Computed values

Task: estimate the GLLB-SC result for Br4Cl2Ge3 (space group P-3m1) (+3.6% biaxial strain in the (0001) plane, other dimensions held) (remark: doubtful: the result may have an error that comes from the set-up or the analysis).
Answer: average electron effective mass 0.58 m0